Calculated properties

bulk LaCl3 (P63/m), etch reaction LaCl3(s) + 3 H2(g) → LaH3(g) + 3 HCl(g)
functional: HSE06-D3(BJ)//r²SCAN+rVV10
remark: only r2SCAN+rVV10 has a lab check's verdict
overall reaction energy per atom removed: 10.83 eV

tetragonal (P4mm) PbTiO3(001) sandwiched between short-circuited Pt(001) electrodes, 25 cation planes thick, ending in PbO, fcc Pt strained to fit the film, abrupt single-domain model, planes counted from the interface that the polarization points away from
functional: r²SCAN+rVV10
remark: not checked against measurements
mean cation Bader charge in cation plane 1: 1.43 e
mean cation Bader charge in cation plane 2: 2.28 e
mean cation Bader charge in cation plane 3: 1.43 e
mean cation Bader charge in cation plane 4: 2.29 e
mean cation Bader charge in cation plane 5: 1.43 e
mean cation Bader charge in cation plane 6: 2.29 e

Nb2N (P-31m, trigonal), substitutional silicon impurity at the nitrogen site (Si_{N}), energetically preferred site among the inequivalent ones
functional: optB86b-vdW on r²SCAN geometries
remark: not checked against measurements
solution energy (against bulk Si and N2): 4.78 eV

gaseous Os(OH)⁻, quintet, anion of: hydroxoosmium
functional: ωB97M-V//ωB97X-D3(BJ)
electronic energy of the triplet relative to the quintet: 0.43 eV

SiI3OH(a) → SiI3(a) + OH(a) at the Si-terminated MoSi2(112) surface, tetragonal polymorph
functional: r²SCAN+rVV10//rev-vdW-DF2
remark: not checked against measurements
reaction energy (each species adsorbed separately): -1.34 eV

gaseous PBr, name: phosphorus monobromide
functional: r²SCAN-D4//ωB97X-D3(BJ)
remark: not checked against measurements
vertical ionization energy: 9.18 eV
adiabatic ionization energy: 9.09 eV
vertical electron affinity: 1.04 eV
adiabatic electron affinity: 1.18 eV
anion vertical detachment energy: 1.28 eV

amorphous SiO2 with 4.1 OH per nm², C atom (in C3H9Si; bonded to 3 H and Si; one of 3 alike) of the adsorbed product of the step O-H* + SiMe3Cl → O-SiMe3* + HCl, coverage 0.69 per nm²
functional: HSE06 ΔSCF on r²SCAN+rVV10 geometries
remark: its lab check passed, but had no case like this; one small patch, and a learned potential made the glass; the surface is metastable, as it has a lower form; the product may have lower forms
core-level C 1s binding energy (from the vacuum level of the adsorbate-free surface, calibrated to one measured line): 289.79 eV

parallel-stacked MoSe2-on-WSe2 heterobilayer in the AbA BcB configuration, sites lettered from the bottom, anions in capitals, strained to a common lattice, in an applied vertical field D/ε0, positive upward, atoms held fixed, steps are vacuum above minus below, without the applied field's own drop
functional: r²SCAN+rVV10
remark: not checked against measurements
electrostatic potential step at 2 V/nm: 2136.4 mV